First-principles data

Formula  Case  Method  Minimum Si–N bond length [Å]  Largest bonded Si–N distance [Å]
β-Si3N4(10-10) with 4.5 NH2 and 4.5 NH per nm²  surface Si atom (bonded to 4 N; 3.2 Å below the surface's top heavy atom; one of 6 alike)  r2SCAN+rVV10  1.72  1.74